First-principles data

Cd1 Cu2 Si1 Te4 (space group Ama2), [100]–[010] shear strain: +2.25% / r²SCAN (remark: doubtful) / electron effective mass 0.27 m_e
C6H6BFO2 (space group P21/c), (010)-plane biaxial strain: +2% / r2SCAN+D3(BJ) (remark: doubtful) / electron effective mass 3.66 m_e
ordered Ba0.25Sr0.75O (space group Pm-3m) / GGA-PBEsol / electron effective mass 0.50 m_e
Al1 O6 Pb2 Ta1 (space group Fm-3m) / HSE / electron effective mass 0.27 m_e
C5H12Cl2N2Pd (space group P212121) / HSE / electron effective mass 3.82 m_e
Bi1 O6 Pb1 Sb1 Sr1 (space group F-43m) / HSE / electron effective mass 0.34 m_e
perovskite potassium trifluorozincate (space group Pm-3m), (110)-plane biaxial strain: +2.4% / GGA-PBEsol / electron effective mass 0.44 m_e
BaCr2O5 (space group Pmmn) / GGA-PBEsol (remark: doubtful: the gap is so narrow that the bands may be inverted) / electron effective mass 3.50 m_e
Al1 B4 N5 (space group I-4), +3% axial strain along [001] at fixed cross-section / GGA-PBEsol / electron effective mass 0.41 m_e
gamma-TeO2 (space group P212121), -2% uniaxial strain along [001] / r²SCAN / electron effective mass 0.68 m_e
InSeI (space group P3m1) / WC / electron effective mass 0.44 m_e
Ag1 As1 O4 Zn1 (space group I-4) / r²SCAN / electron effective mass 0.35 m_e